First-principles data

rev-vdW-DF2 run on CHCHCHCHCHCHO adsorbate on Rh(100) finished: Bader charge on the adsorbate (net) = -0.65 e, adsorbate-induced work function change, one adsorbate per 1.16 nm² = -0.62 eV, highest harmonic vibrational frequency of the adsorbate = 3057 cm⁻¹